DFT results

| compound | space group | functional | volume [Å³ per atom] |
|---|---|---|---|
| Y2UN3 | Immm | DFT (r2SCAN) | 15 |